{"formula": "In₄As₃P", "sg": "Pmm2", "case": "Zn interstitial", "xc": "r²SCAN+rVV10", "remark": "may include the filling of a band", "binding energy of an extra zinc atom to the host lattice [eV]": -2.21, "single-Zn insertion potential [V]": -1.11}